DFT results

r2SCAN run on Ir1 La1 Si3 [I4mm, No. 107], neutral Si vacancy (V_{Si}) (4-fold site), 25 atoms/cell finished: DOS near E_F (about ±0.4 eV) = 0.334 states/eV per atom
GFN1-xTB (tight binding) run on C1 Ge3 Si4 [P4̄3m, No. 215] finished: DOS near E_F (about ±0.4 eV) = 0.167 states/eV per atom, Hill-averaged shear modulus G_H = 46.54 GPa, polycrystalline Young's modulus (Hill) = 120.8 GPa, mixing energy relative to SiGe and SiC in the F4̄3m structure = 138.2 meV atom⁻¹, Poisson's ratio (Hill) = 0.298, hardness (Vickers, empirical estimate) = 7.028 GPa